1. C2H6N10S2 [P-1], at 6 GPa: HSE06+D3(BJ) lowest zone-centre optic mode frequency (negative when imaginary) 127.5 cm-1
2. SbCl5 (antimony pentachloride) [P21/c], under an applied pressure of 3 GPa: r2SCAN+D3(BJ) lowest zone-centre optic mode frequency (negative when imaginary) 37.02 cm-1
3. FeScC2 [Amm2]: SevenNet-0 (machine-learned potential) lowest zone-centre optic mode frequency (negative when imaginary) 169.7 cm-1
4. RhBa4P [C2/m]: MACE-MPA-0 (machine-learned potential) lowest zone-centre optic mode frequency (negative when imaginary) 44.14 cm-1
5. C10H6As4Se4 [Fmmm]: rVV10 lowest zone-centre optic mode frequency (negative when imaginary) -49.73 cm-1
6. RbSeO4F [P-1]: SevenNet-l3i5 (machine-learned potential) lowest zone-centre optic mode frequency (negative when imaginary) 35.35 cm-1
7. SnCdSeTe, sheet: r²SCAN lowest zone-centre optic mode frequency (negative when imaginary) 17.44 cm-1
8. Al2Fe3Si [P-3m1]: GGA-PBEsol lowest zone-centre optic mode frequency (negative when imaginary) 214.8 cm-1
9. Al2Si2O7 [Fd-3m]: GGA-PBEsol lowest zone-centre optic mode frequency (negative when imaginary) -186.1 cm-1, average high-frequency dielectric constant 3.591, directionally averaged long-wavelength refractive index 1.895, ne − no 0.000 [observed: Al2Si2O7 (high-pressure phase): refractive index = 1.757 (at 589 nm, mean index, synthesised above about 100 kbar, possible OH content)]
10. Cd4Zn2La3 [C2/m]: SevenNet-0 (machine-learned potential) lowest zone-centre optic mode frequency (negative when imaginary) 27.60 cm-1
11. Au2MgCa2 [Immm]: r²SCAN lowest zone-centre optic mode frequency (negative when imaginary) 56.19 cm-1
12. Zn5MgS6 [C222]: PET-MAD-S 1.6 (machine-learned potential) lowest zone-centre optic mode frequency (negative when imaginary) 88.29 cm-1
13. RbNa2Bi [Pmmn]: r²SCAN lowest zone-centre optic mode frequency (negative when imaginary) 44.54 cm-1
14. SiH3BrClF [Pnma]: PET-MAD-S 1.6+D3(BJ) (machine-learned potential) lowest zone-centre optic mode frequency (negative when imaginary) 18.74 cm-1
15. YBa2SrTe4 [P2/m]: MACE-MPA-0 (machine-learned potential) lowest zone-centre optic mode frequency (negative when imaginary) 49.77 cm-1
16. PdHfSb [P-62m]: PET-OMat-S (machine-learned potential) lowest zone-centre optic mode frequency (negative when imaginary) 45.06 cm-1
17. Ni3Pd2PtFe4 [P4mm]: GGA-PBEsol lowest zone-centre optic mode frequency (negative when imaginary) 53.74 cm-1
18. TiBa2OS3 [Immm]: SevenNet-0+D3(BJ) (machine-learned potential) lowest zone-centre optic mode frequency (negative when imaginary) -424.5 cm-1
19. Mg3CdSe2Te2 [R3m]: MACE-MPA-0 (machine-learned potential) lowest zone-centre optic mode frequency (negative when imaginary) 31.26 cm-1
20. CoP2 (cobalt diphosphide) [Pa-3]: GGA-PBEsol lowest zone-centre optic mode frequency (negative when imaginary) -67.28 cm-1
21. Ag2Mo5 [C2/m]: GGA-PBEsol lowest zone-centre optic mode frequency (negative when imaginary) -87.85 cm-1
22. In3AuZr2 [R-3m]: PET-OMat-S (machine-learned potential) lowest zone-centre optic mode frequency (negative when imaginary) -37.03 cm-1
23. Ag3NiIr2 [C2/m]: MACE-MPA-0 (machine-learned potential) lowest zone-centre optic mode frequency (negative when imaginary) 61.54 cm-1
24. Ir2FeCr [Pmmm]: MACE-MPA-0 (machine-learned potential) lowest zone-centre optic mode frequency (negative when imaginary) 98.54 cm-1
25. Ga2In2PSb3 [P-4m2]: N12 lowest zone-centre optic mode frequency (negative when imaginary) 43.67 cm-1
26. Lu3Si5N9O [Pbcm]: SevenNet-0 (machine-learned potential) lowest zone-centre optic mode frequency (negative when imaginary) -29.50 cm-1
27. LiPdV2 [P4/mmm]: PET-OMat-S (machine-learned potential) lowest zone-centre optic mode frequency (negative when imaginary) -78.29 cm-1
28. FeNb6Sb2 [P-62m]: PET-OMat-S (machine-learned potential) lowest zone-centre optic mode frequency (negative when imaginary) -55.00 cm-1
29. Bi2CaHg2Na2 [R-3m]: GGA-PBEsol lowest zone-centre optic mode frequency (negative when imaginary) 38.48 cm-1
30. GaIn2La3 [P-3m1]: GGA-PBEsol lowest zone-centre optic mode frequency (negative when imaginary) 59.69 cm-1
31. NbSi3C4 [R3m]: SevenNet-l3i5 (machine-learned potential) lowest zone-centre optic mode frequency (negative when imaginary) 93.19 cm-1
32. ReKF6 [Fm-3m]: SevenNet-0 (machine-learned potential) lowest zone-centre optic mode frequency (negative when imaginary) -42.45 cm-1